{"formula": "Al2CuNi", "sg": "Imm2", "xc": "EAM (force field)", "remark": "doubtful: it relaxed to a cell whose proportions differ from the given one's by over 8%", "lowest optical phonon at the zone centre (negative if imaginary) [cm⁻¹]": 99.06}
{"formula": "Cu2In5P4S4Tl", "sg": "I-42m", "xc": "MACE-MPA-0 (machine-learned potential)", "lowest optical phonon at the zone centre (negative if imaginary) [cm⁻¹]": 45.46}
{"formula": "N2O5Zr4", "sg": "I4cm", "case": "+2% (110) biaxial strain, out-of-plane dimension fixed", "xc": "DFT (r2SCAN)", "lowest optical phonon at the zone centre (negative if imaginary) [cm⁻¹]": 83.34, "mean electronic relative permittivity": 5.992, "long-wavelength refractive index (mean over directions)": 2.448}
{"formula": "AgC2N2Na", "sg": "R-3m", "xc": "DFT (PBEsol)", "lowest optical phonon at the zone centre (negative if imaginary) [cm⁻¹]": 55.75, "onset of strong absorption (10 per μm) [eV]": 2.587, "reflectance at 589 nm [%]": 13.45, "refractive index at 589 nm": 2.158, "extinction coefficient at 589 nm": 0.000, "refractive index at 193 nm": 1.960}
{"formula": "TeTi7", "sg": "Fm-3m", "xc": "DFT (PBEsol)", "lowest optical phonon at the zone centre (negative if imaginary) [cm⁻¹]": 92.71}
{"formula": "Ag3Cu3Ga2", "sg": "Pmmm", "xc": "DFT (PBEsol)", "lowest optical phonon at the zone centre (negative if imaginary) [cm⁻¹]": 58.27}
{"formula": "In3Rh4Sc", "sg": "R-3m", "xc": "hybrid DFT (HSE06)", "lowest optical phonon at the zone centre (negative if imaginary) [cm⁻¹]": 100.5}
{"formula": "Pd2Si (dipalladium silicide)", "sg": "P6_3/mmc", "xc": "PET-OMAD-S (machine-learned potential)", "lowest optical phonon at the zone centre (negative if imaginary) [cm⁻¹]": -124.6}
{"formula": "Na2InBO4", "sg": "I-4", "xc": "SevenNet-l3i5 (machine-learned potential)", "lowest optical phonon at the zone centre (negative if imaginary) [cm⁻¹]": 119.8}
{"formula": "Sb2SSe2", "sg": "Cc", "xc": "DFT (PBEsol)", "lowest optical phonon at the zone centre (negative if imaginary) [cm⁻¹]": 30.72}
{"formula": "half-Heusler BiNiY", "case": "(001) in-plane biaxial strain of -2%", "xc": "DFT (r2SCAN)", "lowest optical phonon at the zone centre (negative if imaginary) [cm⁻¹]": 146.1}
{"formula": "AgRhSe2", "sg": "R-3m", "xc": "MACE-MPA-0 (machine-learned potential)", "lowest optical phonon at the zone centre (negative if imaginary) [cm⁻¹]": 37.55}
{"formula": "PtZr3S6Se2", "sg": "R-3m", "xc": "DFT (PBEsol)", "lowest optical phonon at the zone centre (negative if imaginary) [cm⁻¹]": -121.2}
{"formula": "Ge5Ti4V2", "sg": "Ibam", "xc": "PET-OMat-S (machine-learned potential)", "lowest optical phonon at the zone centre (negative if imaginary) [cm⁻¹]": 103.0}
{"formula": "CdFO2P", "sg": "P2_1/m", "xc": "SevenNet-0+D3(BJ) (machine-learned potential)", "remark": "doubtful: it relaxed to a cell whose proportions differ from the given one's by over 8%", "lowest optical phonon at the zone centre (negative if imaginary) [cm⁻¹]": -452.1}
{"formula": "Rb3NaAu2Sb2", "sg": "Pm", "xc": "DFT (PBEsol)", "lowest optical phonon at the zone centre (negative if imaginary) [cm⁻¹]": 29.73}